Calculated properties

Within HSE06@PBE, a (001)-cut slab of MgS (~10 Å thick) is found to have a theoretical direct band gap of 4.375 eV.